formula & space group & system & functional & remark & result \\
\hline
Pb$_{2}$ZrTiO$_{6}$ (PZT 50/50) & No. 160 & F replacing O ($\mathrm{F_{O}}$), Wyckoff position 9b, coordinated by 1 Ti and 1 Zr at 2.05 Å on average & DD-RSH-CAM & - & nearest-neighbor F-Ti distance (charge state +1) 2.10 angstrom; Δr(F) from the lattice site, q = +1 0.07 angstrom; nearest-neighbor F-Ti distance (charge state 0) 2.08 angstrom; Δr(F) from the lattice site, q = 0 0.13 angstrom \\
rhombohedral BTO & - & F interstitial defect ($\mathrm{F_{i}}$) & r2SCAN meta-GGA & the guest may have taken a host atom's site & nearest-neighbor F-Ti distance (charge state +2) 2.08 angstrom \\
anatase TiO2 & I41/amd & F on O's site & DD-RSH-CAM & - & nearest-neighbor F-Ti distance (charge state +1) 2.07 angstrom; Δr(F) from the lattice site, q = +1 0.10 angstrom \\
cubic perovskite STO & - & F replacing O ($\mathrm{F_{O}}$) & HSE06 hybrid DFT & - & nearest-neighbor F-Ti distance (charge state +1) 2.12 angstrom; Δr(F) from the lattice site, q = +1 0.01 angstrom \\